Computed values

Formula	System	Method	Remark	Quadrupole coupling C_Q of ¹⁷O [MHz]
glassy InGaZnO4	O atom (bonded to 3 In and 1 Zn; to 3 In without the defect; 2.58 Å from the defect) at an O vacancy (charge +2; the missing O was bonded to 1 In, 1 Ga and 2 Zn; nearest metals Zn at 1.9 Å, Ga at 2.1 Å, Zn at 2.5 Å, In at 3.0 Å and Ga at 3.1 Å)	HSE06 on r2SCAN geometries	such values missed their lab check; a learned potential made the glass	2.69